Computed values

We ran r2SCAN+rVV10//rev-vdW-DF2 on adsorbed CHOH on Mo(110) with preadsorbed O at 10.7 atoms/nm² (surface cell area 1.12 nm²) (remark: the same calculation in rev-vdW-DF2 missed its lab check on clean surfaces; the layer has a lower arrangement that the search missed) and found that its formation energy relative to CH4(g), H2O(g) and H2(g) is 1.20 eV.